Formula & System & Theory & Remark & log10 k (k in s⁻¹) at 200 °C & log10 k (k in s⁻¹) at 300 °C & log10 k (k in s⁻¹) at 400 °C \\
\hline
outward H transport at the C49-TiSi$_2$(021) surface terminated by Si & axes a < c < b, the most weakly bound atom of an adsorbed layer of 9.8 H atoms/nm² (8 per cell), with the others left on the surface, from its most stable site 2.37 to 4.73 Å deep to that up to 2.37 Å deep, no tunneling & RPBE + harmonic transition-state theory on rescaled rev-vdW-DF2 geometries and vibrations & not checked against measurements; the real surface would probably be partly covered by its own adatoms; metastable, as a structure with another adatom moved lies lower; a lower minimum on the inner side makes the barrier from there higher; the saddle leads to a state with another adatom moved & 13.0 & 13.1 & 13.1 \\